At the DFT (r2SCAN) level, monoclinic Y₂Na₂B₂TeO₁₀ (010) (P2₁/c) shows a surface energy of 0.75 J/m². According to hybrid DFT (HSE06), monoclinic CaHfP₂O₈ (C2/m) has a calculated band gap of 6.24 eV. According to DFT (r2SCAN), rhombohedral Zn₁₅Cu₂Zr₂ (R-3m) has a net moment of 0.00 μB per atom. At the DFT (r2SCAN) level, SrCa(SO4)2 (Pmmn) (gap: HSE06, wavelength: 589, thickness: 500) shows a calculated Kane energy of the transition across the least direct gap of 0.00 eV. At the DFT (r2SCAN) level, K3GaWN4 (Pnna) shows a net moment of 0.00 μB per atom. At the r2SCAN+rVV10 level, the (101) surface of Cd6SnSe4S4 (P-42m) shows a surface energy of 0.63 J/m². According to DFT (r2SCAN), hexagonal Co₄CaB (P6/mmm) has an energy of formation of -0.04 eV per atom. According to DFT (r2SCAN), cubic LuLi₃N₂ (Ia-3) has a bulk modulus of 92 GPa.